Calculated properties

* α-cristobalite SiO2(101) with 4.9 single silanols per nm², band of the Si-O stretch of OH bonded to Si (mixed with the motion of the slab's own bonds; bend of OH bonded to Si; the higher in wavenumber of 2 such; one mode per cell) at the reacting site after the step O-HfI3* + H → O-HfI2* + HI (earlier: HfI4 binds at O-H and loses I as HI), 1.6 nm² cell: r²SCAN+rVV10 (remark: the product may have lower forms) average length of the bonds undergoing the stretching vibration 1.619 Å, Cartesian IFC between the bonded atoms in the bond direction 27.7 eV/Å², contribution of the assigned motion to the band 62 %